First-principles data

Ru2Si on Si(001), with segregated Sr by r²SCAN → interface energy -0.37 J/m²
Si(100) with a PtZn overlayer by r²SCAN → interface energy 0.23 J/m²
Si(111) with a MoSi2 overlayer, with interfacial Ir by r²SCAN → interface energy 1.15 J/m²
CdSe(000-1) with a Cd overlayer by r²SCAN → interface energy 0.30 J/m²
Si(111) with a LaSe overlayer by r²SCAN → interface energy 0.76 J/m²
diamond(100) with an Er3Si5 overlayer by r²SCAN → interface energy 3.58 J/m²
SiGe(110) with an Ir2Si overlayer by r²SCAN → interface energy -0.03 J/m²
Si(100) with a MoSi2 overlayer, with interfacial Sr by r²SCAN → interface energy 1.53 J/m²
TiZn2 on GaN(0001) by r²SCAN → interface energy 0.28 J/m²
diamond(111) with an AuIn2 overlayer by r²SCAN → interface energy 4.03 J/m²
ErAu on GaN(0001) by r²SCAN → interface energy 0.65 J/m²
c-BN(110) with an YB12 overlayer by r²SCAN → interface energy 3.51 J/m²
α-Ga2O3(0001) with a ScAu overlayer by r²SCAN → interface energy -5.50 J/m²
c-BN(110) with a Ta2AlC overlayer by r²SCAN → interface energy 2.68 J/m²
Ga2AsP(001) with an In overlayer by r²SCAN → interface energy 0.36 J/m²
GaN(000-1) with an Y5Sn3 overlayer by r²SCAN → interface energy 0.61 J/m²